We ran BEEF-vdW on rev-vdW-DF2 geometries on an ordered monolayer of the phosphonic acid C12H27O3P (R-PO(OH)2 → RPO3H* + ½ H2, R = dodecyl) on clean (100) facet of TiC (4.29 molecules per square nanometre, with 2 in the computational cell) (remark: not checked against measurements) and found that its reaction energy per molecule (from the uncoated surface and the gas, negative if favourable) is -2.14 eV and its work function of the uncoated surface is 4.65 eV. When an ordered monolayer of the carboxylic acid C13H10O2 (R-COOH → RCOO* + ½ H2, R = biphenyl-4-yl) on clean tantalum (110) surface (4.35 molecules per square nanometre, with 2 in the computational cell) is calculated with r2SCAN+rVV10 on rev-vdW-DF2 geometries (remark: not checked against measurements; a carboxylate has bent over, and binds through its carbon too), the reaction energy per molecule (from the uncoated surface and the gas, negative if favourable) is -4.36 eV. We ran optB88-vdW on rev-vdW-DF2 geometries on an ordered monolayer of the amine C12H27N (R-NH2 → RNH2*, R = dodecyl) on Ta-terminated (0001) face of θ-TaN (5.38 molecules per square nanometre, with 2 in the computational cell) (remark: not checked against measurements; the uncoated surface has a lower, rebuilt form) and found that its reaction energy per molecule (from the uncoated surface and the gas, negative if favourable) is -2.35 eV. We ran r2SCAN+rVV10 on rev-vdW-DF2 geometries on an ordered monolayer of the alkene C10H20 (Si-H* + R-CH=CH2 → Si-CH2CH2R*, R = octyl) on H–Si(110) (one H on each surface Si) (3.19 molecules per square nanometre, with 2 in the computational cell) (remark: not checked against measurements) and found that its reaction energy per molecule (from the uncoated surface and the gas, negative if favourable) is -1.99 eV. We ran BEEF-vdW on rev-vdW-DF2 geometries on an ordered monolayer of the carboxylic acid C12H25NO2 (R-COOH → RCOO* + H*, R = 11-aminoundecyl, H* on a surface anion) on unpassivated (110) face of rutile-structured SnO2 (3.11 molecules per square nanometre, with 2 in the computational cell) (remark: not checked against measurements; sensitive to the slab's thickness) and found that its reaction energy per molecule (from the uncoated surface and the gas, negative if favourable) is -2.82 eV. We ran BEEF-vdW on rev-vdW-DF2 geometries on an ordered monolayer of the carboxylic acid C19H38O2 (R-COOH → RCOO* + ½ H2, R = octadecyl) on bare Ru(0001) (3.97 molecules per nm², 1 per cell) (remark: not checked against measurements) and found that its reaction energy per molecule (from the uncoated surface and the gas, negative if favourable) is -2.22 eV and its work function of the uncoated surface is 5.23 eV. When an ordered monolayer of the phosphonic acid C12H11O3P (R-PO(OH)2 → RPO3H* + ½ H2, R = biphenyl-4-yl) on clean platinum (111) surface (4.28 molecules per square nanometre, with 2 in the computational cell) is calculated with r2SCAN+rVV10 on rev-vdW-DF2 geometries (remark: not checked against measurements), the reaction energy per molecule (from the uncoated surface and the gas, negative if favourable) is -1.73 eV and the work function of the uncoated surface is 5.84 eV. When an ordered monolayer of the aminosilane C16H34F3NSi (O-H* + R-SiMe2(NMe2) → O-SiMe2R* + HNMe2, R = 12,12,12-trifluorododecyl) on hydroxylated α-Al2O3(0001) slab with 15.3 bridging OH per nm² of surface (3.41 molecules per square nanometre, with 2 in the computational cell) is calculated with r2SCAN+rVV10 on rev-vdW-DF2 geometries (remark: not checked against measurements), the reaction energy per molecule (from the uncoated surface and the gas, negative if favourable) is -0.31 eV. We ran r2SCAN+rVV10 on rev-vdW-DF2 geometries on an ordered monolayer of the phosphonic acid C18H39O3P (R-PO(OH)2 → RPO3H* + H*, R = octadecyl, H* on a surface anion) on unpassivated (110) face of rutile-structured GeO2 (3.74 molecules per square nanometre, with 2 in the computational cell) (remark: not checked against measurements; sensitive to the slab's thickness; protons moved, so the layer isn't quite the equation's product) and found that its reaction energy per molecule (from the uncoated surface and the gas, negative if favourable) is -4.43 eV. When an ordered monolayer of the carboxylic acid C5H10O2 (R-COOH → RCOO* + H*, R = butyl, H* on a surface anion) on clean (110) facet of RuO2 (5.1 molecules per square nanometre, with 2 in the computational cell) is calculated with BEEF-vdW on rev-vdW-DF2 geometries (remark: not checked against measurements; r2SCAN+rVV10's magnetism here may be an artefact; not every molecule is bonded to the surface; protons moved, so the layer isn't quite the equation's product; without spin, though the layer may be magnetic), the reaction energy per molecule (from the uncoated surface and the gas, negative if favourable) is -1.68 eV. When an ordered monolayer of the carboxylic acid C7H6O2 (R-COOH → RCOO* + ½ H2, R = phenyl) on bare Ag(111) (4.63 molecules per nm², 2 per cell) is calculated with optB88-vdW on rev-vdW-DF2 geometries (remark: not checked against measurements), the reaction energy per molecule (from the uncoated surface and the gas, negative if favourable) is -0.92 eV. We ran optB88-vdW on rev-vdW-DF2 geometries on an ordered monolayer of the phosphonic acid C11H26NO3P (R-PO(OH)2 → RPO3H* + H*, R = 11-aminoundecyl, H* on a surface anion) on bare wurtzite ZnO(10-10) (3.98 molecules per nm², 2 per cell) (remark: not checked against measurements; a proton has passed between the heads, so the equation gives their average form) and found that its reaction energy per molecule (from the uncoated surface and the gas, negative if favourable) is -4.35 eV. We ran optB88-vdW on rev-vdW-DF2 geometries on an ordered monolayer of the sulfonic acid C18H38O3S (R-SO3H → RSO3* + H*, R = octadecyl, H* on a surface anion) on clean (10-10) facet of AlN (3.24 molecules per square nanometre, with 1 in the computational cell) (remark: not checked against measurements) and found that its reaction energy per molecule (from the uncoated surface and the gas, negative if favourable) is -7.07 eV. When an ordered monolayer of the phosphonic acid C8H19O3P (R-PO(OH)2 → RPO3H* + ½ H2, R = octyl) on clean titanium (0001) surface (3.85 molecules per square nanometre, with 2 in the computational cell) is calculated with optB88-vdW on rev-vdW-DF2 geometries (remark: not checked against measurements; r2SCAN+rVV10's magnetism here may be an artefact; a packing with broken molecules is lower, so the layer may not last; without spin, though the layer may be magnetic), the reaction energy per molecule (from the uncoated surface and the gas, negative if favourable) is -4.79 eV. We ran rev-vdW-DF2 on an ordered monolayer of the alkyne C20H38 (R-C≡CH → RCC* + ½ H2, R = octadecyl) on clean aluminum (111) surface (4.15 molecules per square nanometre, with 2 in the computational cell) (remark: not checked against measurements; a thicker slab binds a little more weakly) and found that its reaction energy per molecule (from the uncoated surface and the gas, negative if favourable) is -2.01 eV and its reaction energy per area (from the uncoated surface and the gas, negative if favourable) is -8.3 eV/nm². We ran rev-vdW-DF2 on an ordered monolayer of the amine C10H6F17N (R-NH2 → RNH2*, R = 1H,1H,2H,2H-perfluorodecyl) on clean (110) facet of NiAl (2.47 molecules per square nanometre, with 2 in the computational cell) (remark: not checked against measurements) and found that its reaction energy per molecule (from the uncoated surface and the gas, negative if favourable) is -1.64 eV, its reaction energy per area (from the uncoated surface and the gas, negative if favourable) is -4.1 eV/nm² and its work function of the uncoated surface is 4.89 eV. We ran optB88-vdW on rev-vdW-DF2 geometries on an ordered monolayer of the phosphonic acid C6H7O3P (R-PO(OH)2 → RPO3H* + ½ H2, R = phenyl) on clean rhodium (111) surface (4.02 molecules per square nanometre, with 2 in the computational cell) (remark: not checked against measurements) and found that its reaction energy per molecule (from the uncoated surface and the gas, negative if favourable) is -2.12 eV. When an ordered monolayer of the thiol C11H24S (R-SH → RS* + ½ H2, R = undecyl) on clean nickel (111) surface (3.85 molecules per square nanometre, with 1 in the computational cell) is calculated with rev-vdW-DF2 (remark: not checked against measurements), the reaction energy per molecule (from the uncoated surface and the gas, negative if favourable) is -2.51 eV, the reaction energy per area (from the uncoated surface and the gas, negative if favourable) is -9.7 eV/nm² and the work function of the uncoated surface is 5.37 eV. When an ordered monolayer of the carboxylic acid C9H18O2 (R-COOH → RCOO* + H*, R = octyl, H* on a surface anion) on bare MgO(100) (3.79 molecules per nm², 1 per cell) is calculated with optB88-vdW on rev-vdW-DF2 geometries (remark: not checked against measurements), the reaction energy per molecule (from the uncoated surface and the gas, negative if favourable) is -2.36 eV. When an ordered monolayer of the carboxylic acid C5H10O2 (R-COOH → RCOO* + ½ H2, R = butyl) on bare CoSi2(111), ending in a Si-Co-Si trilayer (4.1 molecules per square nanometre, with 2 in the computational cell) is calculated with BEEF-vdW on rev-vdW-DF2 geometries (remark: not checked against measurements), the reaction energy per molecule (from the uncoated surface and the gas, negative if favourable) is -1.26 eV and the work function of the uncoated surface is 5.37 eV. We ran BEEF-vdW on rev-vdW-DF2 geometries on an ordered monolayer of the sulfonic acid C12H26O3S (R-SO3H → RSO3* + ½ H2, R = dodecyl) on clean gold (111) surface (3.43 molecules per square nanometre, with 1 in the computational cell) (remark: not checked against measurements; without the herringbone reconstruction) and found that its reaction energy per molecule (from the uncoated surface and the gas, negative if favourable) is -0.57 eV and its work function of the uncoated surface is 5.35 eV. We ran rev-vdW-DF2 on an ordered monolayer of the alkyne C8H6 (R-C≡CH → RCC* + ½ H2, R = phenyl) on clean iridium (111) surface (4.49 molecules per square nanometre, with 2 in the computational cell) (remark: not checked against measurements; a thicker slab probably binds a little more strongly) and found that its reaction energy per molecule (from the uncoated surface and the gas, negative if favourable) is -1.97 eV and its reaction energy per area (from the uncoated surface and the gas, negative if favourable) is -8.8 eV/nm². When an ordered monolayer of the carboxylic acid C8H8O2 (R-COOH → RCOO* + H*, R = benzyl, H* on a surface anion) on bare anatase TiO2(101) slab (3.45 molecules per square nanometre, with 2 in the computational cell) is calculated with optB88-vdW on rev-vdW-DF2 geometries (remark: not checked against measurements), the reaction energy per molecule (from the uncoated surface and the gas, negative if favourable) is -2.01 eV. When an ordered monolayer of the carboxylic acid C12H25NO2 (R-COOH → RCOO* + ½ H2, R = 11-aminoundecyl) on bare Co(0001) (3.81 molecules per nm², 1 per cell) is calculated with optB88-vdW on rev-vdW-DF2 geometries (remark: not checked against measurements), the reaction energy per molecule (from the uncoated surface and the gas, negative if favourable) is -2.46 eV. We ran optB88-vdW on rev-vdW-DF2 geometries on an ordered monolayer of the carboxylic acid C19H38O2 (R-COOH → RCOO* + ½ H2, R = octadecyl) on clean (110) facet of RuAl (5.32 molecules per square nanometre, with 2 in the computational cell) (remark: not checked against measurements; r2SCAN+rVV10's magnetism here may be an artefact) and found that its reaction energy per molecule (from the uncoated surface and the gas, negative if favourable) is -3.60 eV. We ran r2SCAN+rVV10 on rev-vdW-DF2 geometries on an ordered monolayer of the thiol C4H10S (R-SH → RS* + ½ H2, R = butyl) on clean palladium (111) surface (5.09 molecules per square nanometre, with 1 in the computational cell) (remark: not checked against measurements; r2SCAN+rVV10's magnetism here may be an artefact) and found that its reaction energy per molecule (from the uncoated surface and the gas, negative if favourable) is -1.89 eV and its work function of the uncoated surface is 5.34 eV.